Simulation summary

r2SCAN+D3(BJ) predicts that orthorhombic Al<sub>2</sub>PAsO<sub>8</sub> in Cmmm, #65 has an ε<sub>s</sub> of 11.
DFT-PBEsol predicts that CdZnSe2 in P-4m2 (-1% biaxial strain in the (001) plane) (remark: doubtful) has an ε<sub>s</sub> of 12.
DFT-PBEsol gives KZn2AlS4 in I-42m an ε<sub>s</sub> of 9.
DFT-PBEsol predicts that tetragonal strontium tin nitride (SrSnN<sub>2</sub>) in I-42d, #122 (remark: doubtful) has an ε<sub>s</sub> of 16.
DFT-r2SCAN gives rhombohedral magnesium gallium hafnium oxide (MgGa<sub>2</sub>HfO<sub>6</sub>) in R3, #146 (+1.2% uniaxial strain parallel to [11-20]) an ε<sub>s</sub> of 15.
DFT-r2SCAN gives trigonal cesium lithium gallium chloride (Cs<sub>2</sub>LiGaCl<sub>6</sub>) in P-3m1, #164 an ε<sub>s</sub> of 7.
DFT-PBEsol predicts that cubic BaRaZrSnO<sub>6</sub> in F-43m, #216 has an ε<sub>s</sub> of 26.
DFT-PBEsol gives BeAl2Te2Se2 in P1 an ε<sub>s</sub> of 10.
DFT-r2SCAN gives tetragonal cadmium selenide (CdSe) in P4<sub>2</sub>/mnm, #136 (remark: doubtful) an ε<sub>s</sub> of 9. Experimentally, CdSe (wurtzite, P63mc) has a static permittivity of 10.6 (300 K).
r2SCAN+D4 gives trigonal BaP<sub>2</sub>O<sub>6</sub> in P-31m, #162 an ε<sub>s</sub> of 10.
DFT-PBEsol gives monoclinic K<sub>2</sub>CdSiS<sub>3</sub>Te in Cm, #8 an ε<sub>s</sub> of 9.
DFT-PBEsol predicts that tetragonal GeSiC<sub>2</sub> in P-4m2, #115 (at a pressure of 4 GPa) has an ε<sub>s</sub> of 11.
r2SCAN+D3(BJ) gives ZnSnF6 in P312 an ε<sub>s</sub> of 6.
DFT-r2SCAN predicts that monoclinic Ba<sub>2</sub>CdB<sub>2</sub>O<sub>6</sub> in C2/m, #12 (+3% uniaxial strain parallel to [010]) has an ε<sub>s</sub> of 13.
DFT-r2SCAN gives InAl3PAs3 in Pmm2 (-1% uniaxial strain along [010]) an ε<sub>s</sub> of 11.
DFT-r2SCAN predicts that tetragonal Sc<sub>2</sub>ZnGeN<sub>4</sub> in I-4, #82 (+1.6% biaxial strain parallel to (110)) has an ε<sub>s</sub> of 12.
DFT-PBEsol gives tetragonal Cs<sub>2</sub>SbO<sub>3</sub>F in I4mm, #107 an ε<sub>s</sub> of 11.
DFT-PBEsol gives rhombohedral lutetium indium sulfide (Lu<sub>3</sub>InS<sub>6</sub>) in R3, #146 an ε<sub>s</sub> of 18.
DFT-PBEsol predicts that trigonal scandium gallium aluminum nitride (Sc<sub>2</sub>GaAl<sub>3</sub>N<sub>6</sub>) in P3m1, #156 has an ε<sub>s</sub> of 32.
DFT-PBEsol predicts that rhombohedral scandium indium aluminum nitride (Sc<sub>3</sub>In<sub>2</sub>Al<sub>2</sub>N<sub>7</sub>) in R-3m, #166 (remark: doubtful) has an ε<sub>s</sub> of 37.
PBEsol+U predicts that monoclinic indium gallium vanadium oxide (InGaV<sub>2</sub>O<sub>8</sub>) in C2/m, #12 has an ε<sub>s</sub> of 10.
DFT-PBEsol predicts that K2CaMg2Te4 in C2/m has an ε<sub>s</sub> of 11.
DFT-PBEsol predicts that tetragonal cesium magnesium antimonide (CsMgSb) in P4/nmm, #129 (remark: doubtful) has an ε<sub>s</sub> of 13.
r2SCAN+D3(BJ) predicts that Rb2KTcO4 in I-4 has an ε<sub>s</sub> of 8.